Calculated properties

1. Ga2Al3P3As2 [Imm2, No. 44], at a pressure of 2 GPa: MGGAC theoretical minimum direct energy gap 2.288 eV
2. MgCdMn4Te6 [P3m1, No. 156]: HSE06 hybrid DFT (remark: not the ground state) magnetic moment per atom 1.7 μ_B/atom